Computed values

hydroxyl-terminated wurtzite ZnO(0001) with bridging OH at a surface density of 5.6 nm⁻², S atom (bonded to 2 H, and to Zn of the surface) of intact adsorbed H2S, surface coverage 0.92 nm⁻² by r2SCAN on r2SCAN+rVV10 geometries (remark: the slab has an unscreened polarization field; at best metastable, as a reacted form is lower; a bond of the surface opens) -> initial-state Bader charge of S (no core hole) 0.01 e, final-state Bader charge of S, including the core-hole charge -0.08 e, ΔN_Bader of the adsorbate (core-hole state minus ground state, overestimates charge transfer) 0.30